Simulation summary

amorphous-phase Y2Si2O7, reaction Y-O + H2O → Y-OH + H-O of one molecule with one Y-O bond, at one 2.19 Å bond picked as typical, with the attacked Y bonded to 7 O, and the leaving O to 1 Si and 2 Y at angles of 108° and 141° to the bond, before the molecule comes by r²SCAN+rVV10 (remark: a learned potential made the glass) => Bader effective charge of the Y being attacked 2.29 e, Bader charge on the leaving O atom -1.54 e